Compound  Space group  System  Functional  Remark  Work function [eV]
Zr$_{3}$NbN$_{3}$ (010)  Cmcm  9.0 Å film  DFT (PBEsol)  -  2.7
TiCu$_{3}$ (0001)  P6$_{3}$/mmc  8.3 Å film  v2-sregTM  -  4.6
Ti$_{3}$GaC (110)  C2/m  8.9 Å film  DFT (PBEsol)  -  3.1
Ca$_{2}$CuAl$_{3}$ (10$\bar{1}$0)  P6$_{3}$/mmc  4.8 Å film  DFT (PBEsol)  -  3.2
Zr$_{2}$Ti$_{2}$N$_{3}$ (001)  C2/m  5.1 Å film  DFT (PBEsol)  -  3.7
MoCr$_{8}$  -  film, in (101) orientation,, about 8 Å thick ({310} on the underlying cubic axes), with W for the outermost Cr  DFT (PBEsol)  -  4.2
Fe3Si4  C2/m  (001) surface, 8.9 Å film  DFT (PBEsol)  -  4.3
GeTe2  C2/c  (001) surface, 20.1 Å film  DFT (PBEsol)  -  5.1
MgSc$_{3}$Zn  -  film, in (010) orientation,, about 10 Å thick ({001} on the underlying tetragonal axes), with Lu for the outermost Sc  DFT (PBEsol)  -  3.3
Sc$_{3}$FeGa$_{3}$Sn$_{2}$ (10$\bar{1}$0)  P$\bar{6}$2m  12.0 Å film  DFT-LDA  -  3.6
VNbO4  Cmm2  (100) surface, 9.9 Å film  DFT (PBEsol)  -  4.4
LaPt (110)  Fm$\bar{3}$m  8.4 Å film  rev-vdW-DF2  -  3.6
TaNiGe  Pnma  (001) surface, 14.2 Å film  TM  -  4.3
Sr$_{3}$Bi$_{2}$O (110)  Cmcm  3.8 Å film  r²SCAN+D3(BJ)  -  3.8
Hf2NbTe6  -  neutral Te vacancy (next to 3 Hf) in a sheet, 27-atom cell  HSE06 hybrid DFT  -  4.8
Pt$_{4}$Ni$_{5}$ (100)  I4/mmm  11.7 Å film  DFT (PBEsol)  -  5.0
Au$_{7}$Ag$_{2}$ (10$\bar{1}$0)  P$\bar{3}$1m  8.6 Å film  HSE06 hybrid DFT  -  4.6
LaCoC  P21/c  (010) surface, 12.5 Å film  HSE12s+SOC  -  2.5
La6GeTe3S2  C2/m  (010) surface, 6.4 Å film  DFT (PBEsol)  -  2.6
VRu  -  film, in (110) orientation,, about 13 Å thick  DFT (PBEsol)  -  4.7
Th$_{2}$NBiO (100)  I$\bar{4}$m2  6.1 Å film  DFT (PBEsol)  -  2.6
Li2ZnSi  P63/mmc  (0001) surface, 12.2 Å film  MS-PBEl  -  2.1
SrPt$_{2}$GaAl (100)  I$\bar{4}$m2  4.2 Å film  HSE06 hybrid DFT  doubtful  3.3
LaAg$_{2}$Sn$_{2}$ (100)  I4/mmm  9.0 Å film  HSE12  -  3.8